| Compound | Case | Theory | Remark | Bader atomic charge q(Hf) in the electronic ground state [e] | Bader charge of Hf with the core hole (hole charge included) [e] |
|---|---|---|---|---|---|
| amorphous HfO2 with 6.7 OH per nm² | surface Hf atom (bonded to 6 O, and to N of the adsorbate; 3.3 Å below the adsorbate-free surface's top heavy atom) beside intact adsorbed N2O, coverage 0.84 per nm² | r2SCAN on r2SCAN+rVV10 geometries | one small patch, and a learned potential made the glass | 2.61 | 2.75 |